Simulation summary

Within r2SCAN meta-GGA, the (110) surface plane of cubic FeRhPdZn intermetallic [#216] (8.4 Å thick film) is found to have a mean nearest-neighbour distance of 2.551 Å, a film thickness t from the outermost nuclear positions of 6.659 Å and a minimum interatomic distance of 2.495 Å. Within DFT (PBEsol), a (100) film of CrRh8 intermetallic (approximately 8 Å thick, {110} in cubic notation, with cobalt replacing the outermost rhodium) (remark: doubtful) is found to have a mean nearest-neighbour distance of 2.449 Å, a thickness between the outermost atoms of 6.243 Å and a nearest-neighbour separation between a substitutional atom and the host film of 2.398 Å. Within DFT (PBEsol), the (001) surface plane of orthorhombic Ti5NbZn6 intermetallic [#71] (11.9 Å thick film) is found to have a mean nearest-neighbour distance of 2.710 Å, a film thickness t from the outermost nuclear positions of 9.882 Å and a minimum interatomic distance of 2.692 Å. Within r2SCAN meta-GGA, the (010) surface plane of monoclinic AlIn4As3Sb2 [#8] (8.7 Å thick film) is found to have a mean nearest-neighbour distance of 2.602 Å, a film thickness t from the outermost nuclear positions of 7.618 Å and a minimum interatomic distance of 2.425 Å. The (100) surface of Y2HfRh2 [P4/mbm] (13.9 Å film) was studied in r2SCAN meta-GGA, where its mean nearest-neighbour distance equals 2.721 Å, its film thickness t from the outermost nuclear positions equals 12.99 Å and its minimum interatomic distance equals 2.565 Å. Within r2SCAN meta-GGA, the (10-10) surface plane of trigonal NiAuIn2 intermetallic [#164] (14.4 Å thick film) is found to have a mean nearest-neighbour distance of 2.600 Å, a film thickness t from the outermost nuclear positions of 12.86 Å and a minimum interatomic distance of 2.564 Å. The (110) surface plane of tetragonal niobium telluride Nb5Te4 [#87] (7.3 Å thick film) was studied in r2SCAN meta-GGA, where its mean nearest-neighbour distance equals 2.791 Å, its film thickness t from the outermost nuclear positions equals 5.299 Å and its minimum interatomic distance equals 2.678 Å. Within r2SCAN meta-GGA, the (010) surface of Pd5Ag [Cmmm] (5.9 Å film) is found to have a mean nearest-neighbour distance of 2.767 Å, a film thickness t from the outermost nuclear positions of 3.936 Å and a minimum interatomic distance of 2.761 Å. Within r2SCAN meta-GGA, the (110) surface plane of tetragonal Sc5In4Ga intermetallic [#123] (9.0 Å thick film) is found to have a mean nearest-neighbour distance of 3.046 Å, a film thickness t from the outermost nuclear positions of 6.877 Å and a minimum interatomic distance of 2.908 Å. Within DFT (PBEsol), a (110) film of LaSc2Al3 intermetallic (slab thickness of about 12 Å, indexed in the ordered cell, Al atoms nearest the surface replaced with In) is found to have a mean nearest-neighbour distance of 2.942 Å, a thickness between the outermost atoms of 10.41 Å and a nearest-neighbour separation between a substitutional atom and the host film of 2.918 Å. A sheet of trigonal Li2TeCl6 [#162] (1L) was studied in HSE06+D3, where its mean nearest-neighbour distance equals 2.547 Å, its thickness between the outermost atoms equals 2.824 Å and its cell length a equals 6.423 Å. Within DFT (PBEsol), a (100) film of CrP2 (about 7 Å thick, with Mo for the outermost Cr) is found to have a mean nearest-neighbour distance of 2.342 Å, a thickness between the outermost atoms of 5.571 Å and a nearest-neighbour separation between a substitutional atom and the host film of 2.381 Å. Within r2SCAN meta-GGA, the (110) surface plane of tetragonal barium silver antimonide BaAg2Sb2 [#129] (4.8 Å thick film) is found to have a mean nearest-neighbour distance of 2.898 Å, a film thickness t from the outermost nuclear positions of 3.090 Å and a minimum interatomic distance of 2.740 Å. Within r2SCAN meta-GGA, the (11-20) surface of TaVMoC2 [R3m] (6.0 Å film) is found to have a mean nearest-neighbour distance of 2.014 Å, a film thickness t from the outermost nuclear positions of 4.669 Å and a minimum interatomic distance of 1.953 Å. Within HSE06 hybrid DFT, the (101) surface plane of tetragonal copper zinc bromide Cu2ZnBr4 [#121] (14.9 Å thick film) is found to have a mean nearest-neighbour distance of 2.420 Å, a film thickness t from the outermost nuclear positions of 14.15 Å and a minimum interatomic distance of 2.364 Å. Within DFT (PBEsol), the (100) surface plane of tetragonal CoPd3 intermetallic [#139] (7.6 Å thick film) is found to have a mean nearest-neighbour distance of 2.578 Å, a film thickness t from the outermost nuclear positions of 5.747 Å and a minimum interatomic distance of 2.544 Å. Within r2SCAN meta-GGA, the (311) surface plane of cubic BaSr intermetallic [#227] (11.5 Å thick film) is found to have a mean nearest-neighbour distance of 4.150 Å, a film thickness t from the outermost nuclear positions of 11.16 Å and a minimum interatomic distance of 4.067 Å. The (101) surface plane of tetragonal lanthanum antimonide La2Sb [#129] (12.3 Å thick film) was studied in r2SCAN meta-GGA, where its mean nearest-neighbour distance equals 3.292 Å, its film thickness t from the outermost nuclear positions equals 10.60 Å and its minimum interatomic distance equals 3.167 Å. The (10-11) surface plane of trigonal strontium magnesium fluoride SrMg2F6 [#162] (13.6 Å thick film) was studied in DFT (PBEsol), where its mean nearest-neighbour distance equals 2.012 Å, its film thickness t from the outermost nuclear positions equals 12.47 Å and its minimum interatomic distance equals 1.906 Å. Within HSE06 hybrid DFT, the (100) surface plane of Gd2S3-type scandium(III) oxide (8.4 Å thick film) is found to have a mean nearest-neighbour distance of 2.081 Å, a film thickness t from the outermost nuclear positions of 7.602 Å and a minimum interatomic distance of 2.016 Å. A (110) film of Al2PAs (thickness ~8 Å, N replacing the outermost As atoms) was studied in DFT (PBEsol), where its mean nearest-neighbour distance equals 2.116 Å, its thickness between the outermost atoms equals 6.056 Å and its nearest-neighbour separation between a substitutional atom and the host film equals 1.870 Å. Within r2SCAN meta-GGA, the (110) surface plane of tetragonal Sr3MgIn2 intermetallic [#123] (11.5 Å thick film) is found to have a mean nearest-neighbour distance of 3.442 Å, a film thickness t from the outermost nuclear positions of 9.016 Å and a minimum interatomic distance of 3.411 Å. Within HSE06 hybrid DFT, the (11-20) surface plane of trigonal Cd3MgSTe3 [#156] (11.1 Å thick film) is found to have a mean nearest-neighbour distance of 2.665 Å, a film thickness t from the outermost nuclear positions of 9.734 Å and a minimum interatomic distance of 2.384 Å. The (001) surface plane of orthorhombic TiNb2 intermetallic [#63] (11.9 Å thick film) was studied in r2SCAN meta-GGA, where its mean nearest-neighbour distance equals 2.707 Å, its film thickness t from the outermost nuclear positions equals 9.581 Å and its minimum interatomic distance equals 2.638 Å. Within r2SCAN meta-GGA, the (010) surface plane of orthorhombic germanium(IV) sulfide [#43] (15.0 Å thick film) is found to have a mean nearest-neighbour distance of 2.228 Å, a film thickness t from the outermost nuclear positions of 13.65 Å and a minimum interatomic distance of 2.204 Å. Within r2SCAN+D3(BJ), a sheet of AgBrCl [P21/m] (1 layer) is found to have a mean nearest-neighbour distance of 2.506 Å, a thickness between the outermost atoms of 3.298 Å, a cell length a of 3.584 Å and a b-axis lattice constant of 7.295 Å. Within r2SCAN+D3(BJ), a sheet of monoclinic ThSe2Cl2 [#12] (3L) is found to have a mean nearest-neighbour distance of 2.614 Å, a thickness between the outermost atoms of 17.20 Å and a mean interlayer spacing ⟨d⟩ of 6.367 Å. The (10-10) surface plane of trigonal silver chromium titanium selenide Ag2Cr2TiSe6 [#162] (16.3 Å thick film) was studied in r2SCAN meta-GGA, where its mean nearest-neighbour distance equals 2.542 Å, its film thickness t from the outermost nuclear positions equals 15.04 Å and its minimum interatomic distance equals 2.410 Å. Within r2SCAN meta-GGA, the (100) surface of LaPt3Sb [I4mm] (6.2 Å film) is found to have a mean nearest-neighbour distance of 2.660 Å, a film thickness t from the outermost nuclear positions of 5.830 Å and a minimum interatomic distance of 2.532 Å. Within HSE06 hybrid DFT, the (100) surface plane of orthorhombic Ag3PTe4 [#31] (4.3 Å thick film) is found to have a mean nearest-neighbour distance of 2.528 Å, a film thickness t from the outermost nuclear positions of 4.139 Å and a minimum interatomic distance of 2.409 Å. The (010) surface plane of monoclinic mercury nitride HgN2 [#12] (8.7 Å thick film) was studied in DFT (PBEsol), where its mean nearest-neighbour distance equals 1.812 Å and its minimum interatomic distance equals 1.100 Å. Within HSE06+D3, a sheet of trigonal GaInSeTe [#156] (1L) is found to have a mean nearest-neighbour distance of 2.627 Å, a thickness between the outermost atoms of 5.160 Å and a cell length a of 4.047 Å.